compound, symmetry, case, method, remark, result, expt.
C11b Ti₂Pd, -, -, r2SCAN, -, electrical resistivity at 300 K 15.0 μΩ-cm, -
LiP, P2₁/c, -, r2SCAN, -, average phonon frequency of the Li atoms 270 1/cm; average phonon frequency of the P atoms 258 1/cm, -
Na₂PdO₃, C2/m, T = 600 K, r2SCAN, -, median mean free path of heat-carrying phonons 14 nm; median vg of heat-carrying phonons 3.4 km/s; median heat-carrier lifetime 4.0 ps, -
Sr3Si2P4, C2/c, -, r2SCAN+rVV10, -, specific heat at constant volume at 298 K 0.451 J/(g K), -
β-Pb₃V₂O₈, -, -, r2SCAN, -, low-frequency dielectric constant 46.6, "static permittivity 30 (ceramic, 298 K, approximate value)"
CaCuF₄, I4/mcm, T = 300 K, r2SCAN, -, κph 5.1 W/m-K; lattice thermal conductivity κl in the absence of isotopic disorder 5.1 W/m-K; lattice thermal conductivity including grain-boundary scattering (100 nm grains) 3.7 W/m-K; lattice thermal diffusivity 1.8 mm²/s; CV/V 2.85 MJ/(m³ K); anharmonic phonon linewidth as a percentage of phonon frequency (weighted by heat capacity) 2.8, -
C₂₆H₃₂N₄O₈Zn, P1̄, hole transport, r2SCAN + spin-orbit coupling, "The holes are so heavy that they may hop rather than move in bands, which the calculation assumes", S at carrier concentration 1e+18 cm⁻³ and T = 600 K 697 μV/K; S at carrier concentration 1e+19 cm⁻³ and T = 600 K 499 μV/K; S at carrier concentration 1e+20 cm⁻³ and T = 600 K 298 μV/K; S at carrier concentration 1e+21 cm⁻³ and T = 600 K 71 μV/K, -
MgS, R3m, -, r2SCAN, signs depend on the cell's orientation, r33^ion 0.99 pm/V; r13^ion -0.43 pm/V; r51^ion -0.40 pm/V; r22^ion -0.19 pm/V, -
Ba₂NdSbO₆, R3̄, -, r2SCAN, -, maximum phonon frequency 741 1/cm; centroid of the phonon DOS 284 1/cm; TD derived from the average phonon frequency 544 K; widest gap in the phonon density of states 100 1/cm; zero-point energy 52.8 meV per atom; specific heat at constant volume at 298 K 0.324 J/(g K), -
Ca₂Hf₇O₁₆, R3̄, -, r2SCAN, -, highest polar longitudinal optical phonon frequency 745 1/cm, -
ZrGeO4, I41/a, "O 1s core level, reference: IrO2, in space group 136", r2SCAN, -, binding energy with respect to the top of the valence band 528.34 eV; binding energy shift ΔEB -1.66 eV; core-level shift excluding final-state screening -3.39 eV; core-level shift due to final-state effects 1.73 eV, -
YAsSe, Pnma, holes, r2SCAN + spin-orbit coupling, "The undoped crystal's own electrons and holes change the coefficient by 10 μV/K or more up to 10¹⁹ per cm³ at 300 K, up to 10²⁰ at 600 K and up to 10²⁰ at 900 K, and the second set's often at heavier doping and lower temperature too. Those values, of which some even have their sign reversed, hang on the gap, and on giving electrons and holes the same relaxation time. r2SCAN usually makes a gap too narrow. HSE06 gives these bands a gap of 0.10 eV", S at carrier concentration 1e+18 cm⁻³ and T = 300 K -22 μV/K; S at carrier concentration 1e+19 cm⁻³ and T = 300 K 144 μV/K; S at carrier concentration 1e+20 cm⁻³ and T = 300 K 41 μV/K; S at carrier concentration 1e+21 cm⁻³ and T = 300 K 46 μV/K, -